Calculated properties

Formula	Space group	Functional	Remark	Result
In5As2PSO2	Pmm2	BLYP	doubtful: it includes the strain energy of another functional's geometry	alloy formation enthalpy from the Pmm2 parent compounds In5As3SO2 and In5P3SO2 1.637 meV per atom
Rh2As2SeS	P2_1	DFT-r2SCAN	-	E_f -0.70 eV atom⁻¹
LaMgNi2Ga2	P-3m1	AM05	-	E_f -0.47 eV atom⁻¹
InB3P3Sb	P3m1	r²SCAN+rVV10	-	E_f 0.10 eV atom⁻¹